Computed values

HSE06 on r2SCAN geometries run on amorphous InGaZnO4 (cooled at 3 K/ps), In atom (neighbours O at 2.03, 2.10, 2.10, 2.29 and 2.36 Å; nearest metal Zn at 3.08 Å; 2.25 Å from the defect) at an O vacancy (charge +2; the missing O was bonded to 1 In and 1 Ga; nearest metals In at 2.3 Å, Zn at 2.9 Å, Ga at 3.1 Å, In at 3.2 Å and In at 3.3 Å) (remark: such values missed their lab check, which had only other elements; a learned potential made the glass; includes a lasting rearrangement of the glass) finished: C_Q(¹¹⁵In) = -371 MHz, electric field gradient asymmetry parameter = 0.54
LAK on r2SCAN geometries run on amorphous In-Ga-Zn oxide (In:Ga:Zn = 10:1:1), In atom (neighbours O at 2.13, 2.15, 2.18, 2.36 and 2.41 Å; H at 1.84 Å; nearest metal In at 3.00 Å; 1.84 Å from the defect) at an O vacancy holding one H (charge -1; as H on metal; the missing O was bonded to 3 In; nearest metals In at 1.8 Å, In at 2.2 Å, In at 2.2 Å, In at 2.9 Å and In at 3.6 Å) (remark: such values missed their lab check, which had only other elements; a learned potential made the glass; it may ionize in a larger cell; metals trap two of the electrons, and in HSE06 such forms are almost never as stable as charge +1) finished: C_Q(¹¹⁵In) = 153 MHz, electric field gradient asymmetry parameter = 0.26
LAK on r2SCAN geometries run on amorphous InGaZnO_x (In/Ga/Zn molar ratio 4/1/1), In atom (with a share of the trapped electrons; neighbours O at 2.15, 2.16, 2.21, 2.21 and 2.32 Å; nearest metal In at 2.96 Å; 2.12 Å from the defect) at an O vacancy (charge 0; the missing O was bonded to 4 In; nearest metals In at 1.8 Å, In at 2.1 Å, In at 2.2 Å, In at 2.8 Å and In at 3.5 Å) (remark: such values missed their lab check, which had only other elements; a learned potential made the glass; includes a lasting rearrangement of the glass) finished: C_Q(¹¹⁵In) = -198 MHz, electric field gradient asymmetry parameter = 0.34
r2SCAN run on a-InGaO (In:Ga = 1:2), In atom (bonded to 6 O; 3.23 Å from the defect) at an O vacancy holding one H (charge -1; as H on metal; the missing O was bonded to 2 Ga; nearest metals Ga at 1.4 Å, Ga at 1.7 Å, Ga at 2.6 Å, In at 2.9 Å and In at 3.5 Å) (remark: such values missed their lab check, which had only other elements; a learned potential made the glass; metals trap two of the electrons, and in HSE06 such forms are almost never as stable as charge +1) finished: C_Q(¹¹⁵In) = 242 MHz, electric field gradient asymmetry parameter = 0.37